According to PET-OMat-S (machine-learned potential), rhombohedral Hf3Zr3PtPd in R3 has a B0 of 121 GPa. At the SevenNet-l3i5 (machine-learned potential) level, trigonal Sr3Ta2TiO9 in P-3m1 shows a B0 of 163 GPa. At the MACE-MPA-0 (machine-learned potential) level, tetragonal Fe6PtPdMn2 in P4mm shows a B0 of 139 GPa. At the SevenNet-0 (machine-learned potential) level, cubic ZrRuCo4 in F-43m shows a B0 of 182 GPa. According to r2SCAN+D3(BJ), rhombohedral hafnium diselenide (HfSe2) in R-3m has a B0 of 34 GPa. At the r²SCAN level, SrPbGe2O6 in Fm-3m shows a B0 of 193 GPa. At the r²SCAN level, orthorhombic KH2OCl in Pmma shows a B0 of 18 GPa. At the SevenNet-0 (machine-learned potential) level, orthorhombic Sr4Ga3Ge in Pmm2 shows a B0 of 28 GPa. According to PET-OMat-S (machine-learned potential), Fe3Co4Pd in Pm has a B0 of 180 GPa. At the PET-OMat-S (machine-learned potential) level, tetragonal HfRh in P4/mmm shows a B0 of 180 GPa. According to GGA-PBEsol, rhombohedral TiNb2WC4 in R3m has a B0 of 323 GPa. According to PET-OMat-S (machine-learned potential), orthorhombic IrNi5 in Cmmm has a B0 of 214 GPa. According to PET-OMAD-S (machine-learned potential), monoclinic InTeS in P21/c (remark: doubtful: it relaxed to a cell whose proportions differ from the given one's by over 8%) has a B0 of 38 GPa. At the GGA-PBEsol level, Mg3Sc4Al in P4/mmm shows a B0 of 57 GPa. According to r²SCAN, tetragonal In2BiP in P-4m2 has a B0 of 48 GPa. At the PET-OMat-S (machine-learned potential) level, tetragonal HfMn2Zn3 in P4/mmm (on the lattice of HfTi2Zn3) shows a B0 of 66 GPa. According to HSE06, TiCoCuAl in F-43m has a B0 of 172 GPa. According to HSE06, hexagonal TiIrGe in P-62m has a B0 of 223 GPa. At the r²SCAN level, BaSiOSe2 in P212121 shows a B0 of 28 GPa. At the PET-OMat-S (machine-learned potential) level, hexagonal Y2TiCu6 in P6/mmm shows a B0 of 85 GPa. According to rVV10, trigonal Li2ReBr6 in P-31m (remark: not the ground state) has a B0 of 18 GPa. At the GGA-PBEsol level, tetragonal Mo2RhAl in P4/mmm shows a B0 of 233 GPa. According to r²SCAN, rhombohedral AgInSTe in R3m has a B0 of 48 GPa. At the SevenNet-l3i5 (machine-learned potential) level, tetragonal Sr2Au3AlSi4 in P-4m2 shows a B0 of 86 GPa. According to SevenNet-0 (machine-learned potential), trigonal Zn3Mn3Se2Te4 in P3m1 has a B0 of 43 GPa. According to GGA-PBEsol, YGaO3 in Pm-3m has a B0 of 201 GPa. According to MACE-MPA-0+D3(BJ) (machine-learned potential), tetragonal ordered MgSn0.5Si0.5N2 in I-4 has a B0 of 147 GPa. At the PET-OMat-S (machine-learned potential) level, rhombohedral KIn2TiCl6 in R3 shows a B0 of 14 GPa. At the GGA-PBEsol level, orthorhombic Hf2Ag in Cmmm shows a B0 of 120 GPa. According to GFN1-xTB (tight binding), orthorhombic ordered W0.25Mo0.75S1.5Se0.5 in Imm2 (remark: doubtful: it relaxed to a cell whose proportions differ from the given one's by over 8%) has a B0 of 54 GPa. At the MACE-MPA-0 (machine-learned potential) level, tetragonal PdLi8 in I4/mmm shows a B0 of 23 GPa. According to SevenNet-0 (machine-learned potential), K2CdH4 in I4/mmm has a B0 of 21 GPa.